Computed values

Task: estimate the ωB97X-D3(BJ) result for an intermediate in the gas-phase ligand-exchange reaction TiI₄ + BCl₃ → TiClI₃ + BCl₂I (2S+1 = 1, both reactant-side and product-side bonds present).
Answer: Ti-I distance (bond that the reaction breaks) 2.70 Å, Ti-I Mayer bond order (bond that the reaction breaks) 0.82, B-Cl distance (bond that the reaction breaks) 1.91 Å, B-Cl Mayer bond order (bond that the reaction breaks) 0.85, Ti-Cl distance (bond that the reaction forms) 2.49 Å and Ti-Cl Mayer bond order (bond that the reaction forms) 0.59

Task: estimate the ωB97X-D3(BJ) result for gaseous TiI4 (name: titanium tetraiodide).
Answer: Ti-I distance (center to ligand) 2.489 Å, smallest I-Ti-I angle 109 degrees and largest I-Ti-I angle 110 degrees

Task: estimate the ωB97X-D3(BJ) result for the transition state for gas-phase ligand exchange between TiI₄ and TiCl₄ to give TiClI₃ and TiCl₃I (2-step reaction in the singlet state, step 2).
Answer: Ti-I distance (bond that the reaction forms) 2.54 Å and Ti-I Mayer bond order (bond that the reaction forms) 1.13

Task: estimate the ωB97X-D3(BJ) result for the transition state of the gas-phase ligand exchange TiI4 + SiH(CH3)3 → TiHI3 + SiI(CH3)3 (singlet path).
Answer: Ti-I distance (breaking bond) 2.67 Å, Ti-I Mayer bond order (breaking bond) 0.85, Si-H distance (breaking bond) 1.73 Å, Si-H Mayer bond order (breaking bond) 0.31, Ti-H distance (forming bond) 1.69 Å and Ti-H Mayer bond order (forming bond) 0.58

Task: estimate the ωB97X-D3(BJ) result for the transition state of the gas-phase ligand exchange TiI4 + Al(CH3)3 → Ti(CH3)I3 + Al(CH3)2I (singlet path, step 1 of 2).
Answer: Ti-I distance (bond that the reaction breaks) 2.57 Å, Ti-I Mayer bond order (bond that the reaction breaks) 1.08, Al-C distance (bond that the reaction breaks) 1.98 Å, Al-C Mayer bond order (bond that the reaction breaks) 0.95, Ti-C distance (bond that the reaction forms) 3.09 Å and Ti-C Mayer bond order (bond that the reaction forms) 0.12

Task: estimate the ωB97X-D3(BJ) result for the transition state of the gas-phase protolysis TiI4 + HN(CH3)2 → Ti(N(CH3)2)I3 + HI (singlet path).
Answer: Ti-I distance (breaking bond) 4.11 Å, Ti-I Mayer bond order (breaking bond) 0.11, H-N distance (breaking bond) 1.32 Å, H-N Mayer bond order (breaking bond) 0.31, Ti-N distance (forming bond) 1.92 Å and Ti-N Mayer bond order (forming bond) 0.94

Q: What does ωB97X-D3(BJ) give for the gas-phase complex formed between TiI₄ and CH₃CH(CH₃)OH before protolysis releases HI and leaves Ti(CH₃CH(CH₃)O)I3 (singlet state)?
A: The Ti-I distance (bond that the reaction breaks) is 2.59 Å, the Ti-I Mayer bond order (bond that the reaction breaks) is 1.08, the H-O distance (bond that the reaction breaks) is 0.97 Å, the H-O Mayer bond order (bond that the reaction breaks) is 0.92, the Ti-O distance (bond that the reaction forms) is 2.16 Å and the Ti-O Mayer bond order (bond that the reaction forms) is 0.34.

Task: estimate the ωB97X-D3(BJ) result for gaseous TiI3⁺ (singlet, cation of: titanium triiodide).
Answer: Ti-I distance (center to ligand) 2.429 Å and I-Ti-I angle 111 degrees

Q: What does PBE0-D3(BJ) give for gaseous TiI(OMe)3?
A: The Ti-I distance (centre to ligand) is 2.623 Å, the Ti-O distance (centre to ligand) is 1.764 Å, the intrinsic atomic orbital charge on the central Ti is 1.36 e and the Bader charge on the central Ti is 2.20 e.

Q: What does ωB97X-D3(BJ) give for the reaction of TiI₄ with SiHCl₃ to form Ti(SiCl₃)I₃ and HI in the gas phase?
A: The Ti-I distance (reacting bond in the first reactant) is 2.49 Å, the Ti-I Mayer bond order (reacting bond in the first reactant) is 1.33, the Hirshfeld charge on the Ti in the first reactant is 0.17 e, the H-Si distance (reacting bond in the second reactant) is 1.47 Å and the H-Si Mayer bond order (reacting bond in the second reactant) is 0.94.

Task: estimate the ωB97X-D3(BJ) result for the gas-phase silylation TiI4 + Si2H6 → Ti(SiH3)I3 + SiH3I.
Answer: Ti-I distance (reacting bond in the first reactant) 2.49 Å, Ti-I Mayer bond order (reacting bond in the first reactant) 1.33, Hirshfeld charge on the Ti in the first reactant 0.17 e, Si-Si distance (reacting bond in the second reactant) 2.33 Å, Si-Si Mayer bond order (reacting bond in the second reactant) 0.95 and Hirshfeld charge on the Si at the reaction site in the second reactant 0.2 e

Task: estimate the ωB97X-D3(BJ) result for the gas-phase reaction TiBr₄ + HI → TiBr₃I + HBr.
Answer: Ti-I distance (new bond in the first product) 2.49 Å, Ti-I Mayer bond order (new bond in the first product) 1.33, Hirshfeld charge on the Ti in the first product 0.27 e, H-Br distance (new bond in the second product) 1.42 Å and H-Br Mayer bond order (new bond in the second product) 0.99

Q: What does ωB97X-D3(BJ) give for an intermediate in the gas-phase ligand-exchange reaction TiI₄ + AlH₃ → TiHI₃ + AlH₂I (2S+1 = 1, both reactant-side and product-side bonds present)?
A: The Ti-I distance (bond that the reaction breaks) is 2.96 Å, the Ti-I Mayer bond order (bond that the reaction breaks) is 0.47, the Al-H distance (bond that the reaction breaks) is 1.67 Å, the Al-H Mayer bond order (bond that the reaction breaks) is 0.54, the Ti-H distance (bond that the reaction forms) is 1.87 Å and the Ti-H Mayer bond order (bond that the reaction forms) is 0.40.